- reaction Cu(acac)2* → Cu(CH3C(O)CHC(CH2)O)(acac)* + H* on Al-terminated θ-CuAl2(001) precovered with 5.5 CH3 per nm², 1.83 nm² cell, acac: acetylacetonate: rev-vdW-DF2 (remark: this method missed its lab check on clean surfaces' barriers; the surface itself rearranges; the layer rearranges into a higher form than its reference, and a lower one may exist) energy of the activated complex relative to the reactant in the gas phase -2.43 eV, transition-state energy relative to that on the clean surface, both referenced to the gas phase 1.07 eV
- bare Rh(111) surface, C atom (bonded to O and 2 C, and to Rh of the surface) of intact adsorbed acetone, coverage 1.01 per nm²: r²SCAN on r²SCAN+rVV10 geometries ground-state QTAIM charge of C 0.47 e, Bader charge of C with the core hole (hole charge included) -0.49 e, adsorbate Bader electron gain in the core-hole state (overstates charge transfer) 0.88
- a free-standing (0001) film of 12 cation layers cut from α (corundum, R-3c) Al2O3, indexed on a 4.8 × 4.8 × 13.0 Å cell, bare: LDA on r²SCAN+rVV10 geometries (remark: not checked against measurements) surface energy σ (mean of both faces) 2.02 J/m², energy relative to the bulk α (corundum, R-3c) phase 205.8 meV per cation, magnitude of the vacuum-level offset between the two faces 0.00 eV
- isolated system of one neutral bromine atom and one neutral antimony atom, lowest electronic state found: scalar-relativistic r²SCAN highest occupied molecular orbital (HOMO) energy at r = 0.7 Å -3.22 eV, highest occupied molecular orbital (HOMO) energy at r = 0.8 Å -3.28 eV, highest occupied molecular orbital (HOMO) energy at r = 0.9 Å -3.31 eV, highest occupied molecular orbital (HOMO) energy at r = 1 Å -3.43 eV, highest occupied molecular orbital (HOMO) energy at r = 1.1 Å -3.56 eV, highest occupied molecular orbital (HOMO) energy at r = 1.2 Å -3.67 eV